Calculated properties

Formula & System & Method & Remark & Principal ²⁷Al hyperfine coupling of smallest magnitude [MHz] & Intermediate-magnitude principal value of the ²⁷Al hyperfine tensor [MHz] & Aluminum-27 A-tensor principal value with the largest magnitude [MHz] \\
\hline
wurtzite aluminum nitride & $\mathrm{Ni_{Al}}$, charge +1, spin 1, about C3v symmetry, nucleus: Al with 4 N at 1.87 to 1.94 Å, 3.13 Å from the atom with the most spin, mean of 3 alike & DFT-HSE06 & may be spin-contaminated; the isotropic part lacks core polarization & 6.83 & 7.15 & 8.56 \\